Calculated properties

crystal & symmetry & functional & remark & magnetization M [μB/atom] \\
\hline
aluminum antimonide & - & r2SCAN+rVV10 & - & 0.0 \\
cubic Pt₆AuSn & Fm3̄m & r2SCAN & - & 0.0 \\
Sr2PrSbO6 & P21/c & HSE06 & 4f moments left out & 0.0 \\
orthorhombic Cu₂GeSeS₂ & Imm2 & r2SCAN+rVV10 & - & 0.0 \\